Si: the Si(001) surface with 6 O added, structure 42682a was studied in PBEsol, where its total energy change from the initial state equals 0.12 eV.